{"formula": "amorphous HfO2 with 6.7 OH per nm², carrying the product of O-H* + Ru(C6H6)(chd) → O-Ru(C6H6)(chd·H)*", "case": "H2 adsorbed, 1.19 nm² cell", "xc": "transition-state theory on ωB97M-V//r2SCAN+rVV10", "remark": "not checked against measurements; one patch of a glass that a learned potential made", "activation energy for molecular desorption from the Arrhenius equation at 250 °C [eV]": 0.04, "base-10 logarithm of the rate constant for desorption of the intact molecule in s⁻¹ at 150 °C": 12.2, "base-10 logarithm of the rate constant for desorption of the intact molecule in s⁻¹ at 250 °C": 12.4, "base-10 logarithm of the rate constant for desorption of the intact molecule in s⁻¹ at 350 °C": 12.4, "base-10 logarithm of the rate constant for desorption of the intact molecule in s⁻¹ at 450 °C": 12.4}
{"formula": "Ru(0001), with a quarter layer of O in hcp hollows (2×2)", "case": "bis(ethylcyclopentadienyl)ruthenium adsorbed on a full inhibitor layer of aniline (bound by aniline → C6H6N* + ½ H2; 4.0 per nm²), less one molecule per cell,, 1.76 nm² cell", "xc": "transition-state theory on optB88-vdW//r2SCAN+rVV10", "remark": "not checked against measurements; with estimated vibrations", "activation energy for molecular desorption from the Arrhenius equation at 250 °C [eV]": 0.96, "base-10 logarithm of the rate constant for desorption of the intact molecule in s⁻¹ at 150 °C": 6.7, "base-10 logarithm of the rate constant for desorption of the intact molecule in s⁻¹ at 250 °C": 9.0, "base-10 logarithm of the rate constant for desorption of the intact molecule in s⁻¹ at 350 °C": 10.4}
{"formula": "clean TiN (100) facet", "case": "tricarbonyl(cycloheptatriene)molybdenum adsorbed on a full inhibitor layer of trimethoxy(propyl)silane (bound by Si(nPr)(OMe)3 → SiC5H13O2* + CH3O*; 1.7 per nm²), simulation cell cross-section 1.78 nm²", "xc": "transition-state theory on optB88-vdW//r2SCAN+rVV10", "remark": "not checked against measurements; with estimated vibrations", "activation energy for molecular desorption from the Arrhenius equation at 250 °C [eV]": 1.02, "base-10 logarithm of the rate constant for desorption of the intact molecule in s⁻¹ at 150 °C": 8.0, "base-10 logarithm of the rate constant for desorption of the intact molecule in s⁻¹ at 250 °C": 10.3, "base-10 logarithm of the rate constant for desorption of the intact molecule in s⁻¹ at 350 °C": 11.9}